Computed values

DFT (r2SCAN) run on CoIrGe4 in P4/mmm finished: density of electronic states g(E) within roughly 0.2 eV on either side of the Fermi level = 0.380 states/eV per atom
DFT (PBEsol) run on Y2CaTe3, (010) slab, ~9 Å thick, outermost Ca replaced by Sr finished: density of electronic states g(E) within roughly 0.2 eV on either side of the Fermi level = 0.468 states/eV per atom
DFT (PBEsol) run on MoTi4 in P21/m, (100) face, 8.9 Å thick finished: density of electronic states g(E) within roughly 0.2 eV on either side of the Fermi level = 1.643 states/eV per atom
AM05 run on BaAu3Ge in I4mm, (100) surface, 4.7 Å film finished: density of electronic states g(E) within roughly 0.2 eV on either side of the Fermi level = 0.533 states/eV per atom
DFT (r2SCAN) run on Ag4Ti in I4/m, (100) face, 6.4 Å thick finished: density of electronic states g(E) within roughly 0.2 eV on either side of the Fermi level = 0.883 states/eV per atom
hybrid DFT (HSE06) run on RuSrPF in P4/nmm, (100) face, 6.0 Å thick finished: density of electronic states g(E) within roughly 0.2 eV on either side of the Fermi level = 0.196 states/eV per atom
DFT (PBEsol) run on Co8Ti in I4/mmm, (100) face, 11.2 Å thick finished: density of electronic states g(E) within roughly 0.2 eV on either side of the Fermi level = 1.216 states/eV per atom, spin polarisation of the electronic states near the Fermi level = -61.88 %, maximum atom-resolved spin moment = 1.817 Bohr magnetons
hybrid DFT (HSE06) run on L10 VIr in P4/mmm, (101) surface, 17.4 Å film finished: density of electronic states g(E) within roughly 0.2 eV on either side of the Fermi level = 0.502 states/eV per atom
DFT (PBEsol) run on WFr2Br6 in Fm-3m, (111) face, 6.2 Å thick finished: density of electronic states g(E) within roughly 0.2 eV on either side of the Fermi level = 1.439 states/eV per atom
hybrid DFT (HSE06) run on Zn4La in Cmcm, (100) face, 6.2 Å thick (remark: doubtful) finished: density of electronic states g(E) within roughly 0.2 eV on either side of the Fermi level = 0.558 states/eV per atom
MS-B86bl run on FeNb5 in Cmmm finished: density of electronic states g(E) within roughly 0.2 eV on either side of the Fermi level = 0.850 states/eV per atom, spin polarisation of the electronic states near the Fermi level = 5.82 %, maximum atom-resolved spin moment = 1.205 Bohr magnetons
r2SCAN+rVV10 run on Ni7Nb2 in C2/m, (001) face, 11.7 Å thick finished: density of electronic states g(E) within roughly 0.2 eV on either side of the Fermi level = 0.869 states/eV per atom
hybrid DFT (HSE06) run on ZrNi2Ge2 in I4/mmm, (100) face, 5.7 Å thick finished: density of electronic states g(E) within roughly 0.2 eV on either side of the Fermi level = 0.509 states/eV per atom
DFT (PBEsol) run on W2Fe3Si in P63/mmc, (10-10) surface, 4.1 Å film finished: density of electronic states g(E) within roughly 0.2 eV on either side of the Fermi level = 1.242 states/eV per atom, spin polarisation of the electronic states near the Fermi level = -20.53 %, maximum atom-resolved spin moment = 2.102 Bohr magnetons
WC run on AlInPd2, (110) slab, film thickness ~9 Å finished: density of electronic states g(E) within roughly 0.2 eV on either side of the Fermi level = 0.351 states/eV per atom
DFT (PBEsol) run on Ag3RbSe2 in C2/m, (100) face, 15.0 Å thick finished: density of electronic states g(E) within roughly 0.2 eV on either side of the Fermi level = 0.059 states/eV per atom
hybrid DFT (HSE06) run on NiPt2W, (100) slab, thickness ≈ 10 Å, indexed as {110} in the underlying tetragonal cell finished: density of electronic states g(E) within roughly 0.2 eV on either side of the Fermi level = 0.441 states/eV per atom
r2SCAN+D3(BJ) run on InPdTi in P63/mmc, (10-10) face, 4.0 Å thick finished: density of electronic states g(E) within roughly 0.2 eV on either side of the Fermi level = 1.296 states/eV per atom
DFT-LDA run on LaPb in I41/amd, (001) surface, 16.6 Å film finished: density of electronic states g(E) within roughly 0.2 eV on either side of the Fermi level = 0.841 states/eV per atom
hybrid DFT (HSE06) run on ZrLaTe3 in C2/m, (100) face, 12.6 Å thick finished: density of electronic states g(E) within roughly 0.2 eV on either side of the Fermi level = 0.549 states/eV per atom
DFT (PBEsol) run on CrW3V4 in P4/mmm, (110) face, 6.4 Å thick finished: density of electronic states g(E) within roughly 0.2 eV on either side of the Fermi level = 1.125 states/eV per atom
hybrid DFT (HSE06) run on Cu2Pt3 in R-3m, (0001) face, 10.8 Å thick finished: density of electronic states g(E) within roughly 0.2 eV on either side of the Fermi level = 0.311 states/eV per atom
r2SCAN+SOC run on Ru6Mo in C2/m, (001) face, 11.9 Å thick finished: density of electronic states g(E) within roughly 0.2 eV on either side of the Fermi level = 1.116 states/eV per atom
r2SCAN+rVV10 run on Ni5Ru in Pmmn, (010) face, 7.5 Å thick finished: density of electronic states g(E) within roughly 0.2 eV on either side of the Fermi level = 0.942 states/eV per atom, spin polarisation of the electronic states near the Fermi level = -52.85 %, maximum atom-resolved spin moment = 1.496 Bohr magnetons
DFT (r2SCAN) run on AuY6Se5 in C2/m, (010) face, 18.2 Å thick finished: density of electronic states g(E) within roughly 0.2 eV on either side of the Fermi level = 0.374 states/eV per atom
PBEsol+U+SOC run on Ga2Tb in P6/mmm, (11-20) face, 8.4 Å thick finished: density of electronic states g(E) within roughly 0.2 eV on either side of the Fermi level = 0.719 states/eV per atom, maximum atom-resolved spin moment = 5.946 Bohr magnetons, maximum magnitude of the site-projected orbital moment = 1.449 Bohr magnetons
DFT-LDA run on Al5Co in P-3m1, (10-10) face, 9.7 Å thick finished: density of electronic states g(E) within roughly 0.2 eV on either side of the Fermi level = 0.604 states/eV per atom, maximum atom-resolved spin moment = 0.000 Bohr magnetons
DFT-LDA run on GaMo2C MAX phase in P63/mmc finished: density of electronic states g(E) within roughly 0.2 eV on either side of the Fermi level = 0.567 states/eV per atom
optB88-vdW run on Al2Zn3Mg2 in C2/m, (010) face, 10.2 Å thick finished: density of electronic states g(E) within roughly 0.2 eV on either side of the Fermi level = 0.424 states/eV per atom
DFT (r2SCAN) run on CoRu4Ta2Ti3 in P4mm, (110) face, 6.4 Å thick finished: density of electronic states g(E) within roughly 0.2 eV on either side of the Fermi level = 0.742 states/eV per atom
DFT-LDA run on Ba5Ca in Amm2, (110) surface, 9.1 Å film finished: density of electronic states g(E) within roughly 0.2 eV on either side of the Fermi level = 1.135 states/eV per atom
WC run on Ga2Ba3Ge2 in Immm, (010) face, 5.0 Å thick finished: density of electronic states g(E) within roughly 0.2 eV on either side of the Fermi level = 0.669 states/eV per atom